Computed values

ordered In<sub>0.25</sub>Al<sub>0.75</sub>As<sub>0.5</sub>Sb<sub>0.5</sub> (R3m) (ε<sub>biax</sub> = -1.5% in the (0001) plane) was studied in PET-OMAD-S (machine-learned potential) (remark: without LO-TO splitting), where its highest zone-center phonon equals 352 cm-1. Within DFT (PBEsol), SrTe<sub>2</sub> (I4/mcm) is found to have a volume of 33 Å³/atom. Ga<sub>4</sub>ZrLu<sub>3</sub>La<sub>2</sub> (C222) was studied in OFR2 (remark: doubtful: it includes the strain energy of another functional's geometry), where its formation energy equals -0.5 eV/atom. Ga2AlIn4P7 (Imm2) was studied in HSE06 hybrid DFT, where its highest zone-centre vibration of the computed cell equals 435.4 cm⁻¹ and its energy of mixing from Ga2Al5P7 and Ga2In5P7 in the Imm2 structure equals -0.729 meV/atom. Within DFT (PBEsol), B<sub>2</sub>NP (I-42d) (-2% [100] uniaxial strain) is found to have a lowest optical phonon at the zone centre (negative if imaginary) of 390.6 cm⁻¹, a mean lattice thermal conductivity at 300 K of 235.2 W/(m K), a lattice thermal conductivity across the c axis at 300 K of 244.3 W/(m K), a lattice thermal conductivity along the c axis at 300 K of 217.1 W/(m K) and a mean lattice thermal conductivity at 300 K with a single isotope of each element of 253.1 W/(m K). Within BEEF-vdW, SrAu2CuGe (Imm2) is found to have a volume of 22 Å³/atom. Within HSE06 hybrid DFT, Rb2SrCd2O4 (C2/m) (remark: doubtful: it includes the strain energy of another functional's geometry) is found to have a formation energy of -1.5 eV/atom. ordered Hf<sub>0.5</sub>Zr<sub>0.5</sub>Cu (P4mm) was studied in DFT (PBEsol), where its elastic Debye temperature equals 312.9 K. Fe<sub>2</sub>YMg<sub>2</sub> (I4/mmm) was studied in r2SCAN+SOC, where its magnetic moment equals 0.8 μB/atom. ordered Ba<sub>0.5</sub>Ca<sub>0.5</sub>ZnGe (P-3m1) (keeping the BaCaZn<sub>2</sub>Sn<sub>2</sub> lattice) was studied in DFT (PBEsol) (remark: doubtful: it relaxed to a cell whose proportions differ from the given one's by over 8%), where its lowest optical phonon at the zone centre (negative if imaginary) equals -35.57 cm⁻¹. Within r2SCAN meta-GGA, MgBaSbH (P3m1) is found to have a volume of 26 Å³/atom. Within MACE-MPA-0+D3(BJ) (machine-learned potential), Na<sub>3</sub>TeO<sub>3</sub>F<sub>3</sub> (R3) is found to have a volume of 14 Å³/atom. Within PET-OMAD-S (machine-learned potential), WC-type ZrS (P-6m2) (ε<sub>biax</sub> = +1% in the (10-10) plane) is found to have an energy relative to the unstrained cell of 2.975 meV/atom and a mean in-plane stress, positive in tension of 2.780 GPa. BiTl<sub>2</sub>Ag<sub>3</sub>O<sub>6</sub> (C2/m) was studied in DFT (PBEsol), where its hole mass (harmonic mean over directions) equals 2.113 m_e, its shear modulus (Hill average) equals 20.54 GPa, its Young's modulus (Hill average) equals 57.66 GPa, its highest zone-centre vibration of the computed cell equals 530.2 cm⁻¹, its Poisson's ratio (Hill average) equals 0.404 and its longitudinal speed of sound in a polycrystal equals 3.851 km/s. VNbN<sub>2</sub> (Imm2) was studied in SevenNet-l3i5 (machine-learned potential), where its bulk modulus equals 271 GPa. Within HSE06 hybrid DFT, RuFeSi<sub>8</sub> (Cmmm) is found to have a density of states within about 0.2 eV of the Fermi level of 0.266 states/eV per atom. BiCaBaSbO<sub>6</sub> (R3) was studied in PBEsol+D3(BJ), where its volume equals 15 Å³/atom. InNaRb<sub>2</sub>I<sub>4</sub> (P2/m) was studied in DFT-LDA (remark: doubtful: it includes the strain energy of another functional's geometry), where its formation energy equals -1.4 eV/atom. SnGe<sub>5</sub>S<sub>2</sub>Te<sub>4</sub> (Cm) (uniaxially strained by +2% along [100], zero transverse strain) was studied in DFT (PBEsol) (remark: without LO-TO splitting), where its highest zone-center phonon equals 204 cm-1. PdYAs (F-43m) was studied in TM, where its hole mass (harmonic mean over directions) equals 0.125 m_e. HgK<sub>2</sub>Te<sub>2</sub> (I4/mmm) was studied in DFT (PBEsol), where its mean electronic relative permittivity equals 4.119, its onset of strong absorption (10 per μm) equals 2.827 eV, its reflectance at 589 nm equals 19.31 %, its refractive index at 589 nm equals 2.564, its extinction coefficient at 589 nm equals 0.090 and its refractive index at 193 nm equals 1.205. Within r2SCAN meta-GGA, Ba<sub>4</sub>SbICl<sub>4</sub> (Cm) (uniaxially strained by +1.5% along [010], zero transverse strain) is found to have a lowest optical phonon at the zone centre (negative if imaginary) of 37.41 cm⁻¹, a mean electronic relative permittivity of 3.824 and a long-wavelength refractive index (mean over directions) of 1.955. Sr<sub>2</sub>CP<sub>2</sub>ClBr (Cm) was studied in DFT (PBEsol) (remark: doubtful), where its electron effective mass equals 2.81 m_e. Mo<sub>2</sub>VHf<sub>2</sub> (R-3m) (+3.6% [11-20] uniaxial strain) was studied in HSE06 hybrid DFT, where its computed band gap equals 0.0 eV. VZrI<sub>6</sub> (P-31m) was studied in HSE06+D3(BJ) (remark: not the ground state), where its computed band gap equals 1.6 eV. ordered Cd<sub>0.75</sub>Zn<sub>0.25</sub>Se (P-43m) (under 10 GPa pressure) was studied in DFT (PBEsol) (remark: doubtful), where its mean electronic relative permittivity equals 7.689 and its long-wavelength refractive index (mean over directions) equals 2.773. Within DFT (PBEsol), PdRuLa<sub>2</sub> (Fm-3m) is found to have a density of states within about 0.2 eV of the Fermi level of 0.627 states/eV per atom, a mean Fermi velocity of 3.499 10⁵ m/s, a Drude plasma energy (mean over directions) of 3.288 eV and a resistivity times mean free path, ρλ (mean over directions) of 20.40 10⁻¹⁶ Ω m². Within PET-MAD-S 1.6 (machine-learned potential), PtBaH2 (R-3m, no. 166) is found to have a shear modulus (Hill average) of 15.49 GPa, a Young's modulus (Hill average) of 40.61 GPa, an elastic constant C11 of 74.79 GPa, an elastic constant C12 of 31.71 GPa, an elastic constant C13 of 24.59 GPa and an elastic constant C33 of 36.41 GPa. Mg2Sc3Cu (P4/mmm) was studied in DFT-LDA (remark: doubtful: it includes the strain energy of another functional's geometry), where its formation energy equals -0.1 eV/atom. AgAcOSe (P4/nmm) was studied in HSE06 hybrid DFT, where its computed smallest direct gap equals 1.969 eV. Ti3Ni3GeSi2 (P-62m) was studied in optB86b-vdW, where its density of states within about 0.2 eV of the Fermi level equals 0.633 states/eV per atom. Within SevenNet-0 (machine-learned potential), BiCu<sub>2</sub>CsCl<sub>6</sub> (R-3) is found to have a volume of 34 Å³/atom.